First-principles data

crystal & system & method & nearest-neighbor B-Ni distance (shortest) [Å] & nearest-neighbor B-Si distance (shortest) [Å] & Bader partial charge on the B solute [e] & expansion normal to the boundary relative to the clean boundary [Å] \\
\hline
substitutional B (Si site) at the (110) twin boundary of NiSi in the MnP structure & solute coverage of 2.94 nm⁻² & r2SCAN meta-GGA & 2.14 & 2.39 & -0.25 & -0.17 \\